Computed values

TPSS run on monoclinic Ge₄Bi₃SbSe₁₀ (space group Pm) (remark: doubtful: it includes the strain energy of another functional's geometry) finished: mixing energy relative to Ge₂Sb₂Se₅ and Ge₂Bi₂Se₅ in the Cm structure = 1.536 meV per atom